At the r²SCAN level, InGa3P2Sb2 in Cmm2 (-3% [100] uniaxial strain) shows a longest center-to-vertex distance in the Sb coordination polyhedron of 2.724 Å and an average strain perpendicular to the loading direction of 0.675 %.
According to r²SCAN, Ga7AlAs2Sb6 in Pm (+2.4% isotropic strain within the (001) plane) has a longest center-to-vertex distance in the Sb coordination polyhedron of 2.710 Å and an out-of-plane strain ε_⊥ for the (001) orientation of -2.116 %.
According to r²SCAN, AuSi4Sb2 in C2/m (-1% isotropic strain within the (001) plane) has a longest center-to-vertex distance in the Sb coordination polyhedron of 2.956 Å and an out-of-plane strain ε_⊥ for the (001) orientation of 0.667 %.